| formula | space group | method | inversion energy by r2SCAN (negative if inverted) [eV] |
|---|---|---|---|
| rhombohedral La2IrAs | R-3m, #166 | r2SCAN with spin-orbit coupling | 0.06 |
| cubic TlInBr2 | Fm-3m, #225 | r2SCAN with spin-orbit coupling | 1.55 |